YAuOS (R-3m) by SevenNet-l3i5 (machine-learned potential) → softest optical mode frequency at q = 0 (negative if unstable) -88.61 1/cm
hexagonal Cd5Au (No. 189) by PET-OMat-S (machine-learned potential) (remark: doubtful: it relaxed to a cell whose proportions differ from the given one's by over 8%) → cell volume per atom 21.5 Å³/atom
hexagonal Al2CuAgO4 (No. 187), under biaxial strain of +1% in the (0001) plane by rMS-RPBEl → total energy per atom referenced to zero strain 1.952 meV/atom, mean in-plane stress (negative in compression) 3.309 GPa
hexagonal Hf2ZrB6 (No. 191) by PET-OMAD-S (machine-learned potential) (remark: without LO-TO splitting) → top zone-centre optical mode 763 1/cm